DFT results

## TmPtSb (F-43m, no. 216), Ge_Sb center, in the growth regime where the defect forms most readily
r2SCAN with HSE06 band edges results
formation energy with Fermi level in mid gap: 0.06 eV